Simulation summary

r2SCAN meta-GGA gives Ru6CuP4 [P-6m2] a CIELAB lightness L* of 78, an a* value of 1, a colour coordinate b* of 5 and a chroma in the CIE L*a*b* colour space of 5.
r2SCAN+rVV10 predicts that BiSb2As [R3m] has a CIELAB lightness L* of 81, an a* value of -2, a colour coordinate b* of -5 and a chroma in the CIE L*a*b* colour space of 5.
r2SCAN meta-GGA predicts that CuGeSiP3 [Cm] has a CIELAB lightness L* of 71, an a* value of 0.00, a colour coordinate b* of -2 and a chroma in the CIE L*a*b* colour space of 2.
r2SCAN meta-GGA gives Sr2AgAu4Si3 [P-4m2] a CIELAB lightness L* of 80, an a* value of -1, a colour coordinate b* of -1 and a chroma in the CIE L*a*b* colour space of 2.
r2SCAN meta-GGA gives VCuSi2 [P4/nmm] a CIELAB lightness L* of 78, an a* value of 1, a colour coordinate b* of 3 and a chroma in the CIE L*a*b* colour space of 3.
r2SCAN meta-GGA predicts that Sc2Ir6C [Fm-3m] has a CIELAB lightness L* of 78, an a* value of -1, a colour coordinate b* of -4 and a chroma in the CIE L*a*b* colour space of 4.
r2SCAN+rVV10 predicts that Y5Sb4Se [I4/mmm] has a CIELAB lightness L* of 68, an a* value of 0.00, a colour coordinate b* of 1 and a chroma in the CIE L*a*b* colour space of 1.
r2SCAN+rVV10 predicts that ZrPTe [P4/nmm] has a CIELAB lightness L* of 68, an a* value of 0.00, a colour coordinate b* of -7 and a chroma in the CIE L*a*b* colour space of 7.
r2SCAN meta-GGA gives GaZr3N2 [P63/mmc] a CIELAB lightness L* of 83, an a* value of -2, a colour coordinate b* of 3 and a chroma in the CIE L*a*b* colour space of 3.
r2SCAN meta-GGA gives Ta2Nb2Rh [I4/mmm] a CIELAB lightness L* of 84, an a* value of -1, a colour coordinate b* of 9 and a chroma in the CIE L*a*b* colour space of 9.
r2SCAN meta-GGA gives Nb3Ir2Pd [P4/mmm] a CIELAB lightness L* of 81, an a* value of -2, a colour coordinate b* of 1 and a chroma in the CIE L*a*b* colour space of 3.
r2SCAN meta-GGA gives CuAs [P63/mmc] a CIELAB lightness L* of 91, an a* value of 0.00, a colour coordinate b* of 1 and a chroma in the CIE L*a*b* colour space of 1.
r2SCAN meta-GGA gives Zr5Sb3Se [P63/mcm] a CIELAB lightness L* of 75, an a* value of 5, a colour coordinate b* of 8 and a chroma in the CIE L*a*b* colour space of 9.
r2SCAN meta-GGA predicts that Ni12AlB5 [Immm] has a CIELAB lightness L* of 81, an a* value of -1, a colour coordinate b* of 3 and a chroma in the CIE L*a*b* colour space of 3.
r2SCAN meta-GGA predicts that ThNi2Zn [R-3m] has a CIELAB lightness L* of 82, an a* value of -2, a colour coordinate b* of 6 and a chroma in the CIE L*a*b* colour space of 6.
r2SCAN meta-GGA gives Pt7Ag [Fm-3m] a CIELAB lightness L* of 89, an a* value of 0.00, a colour coordinate b* of 6 and a chroma in the CIE L*a*b* colour space of 6.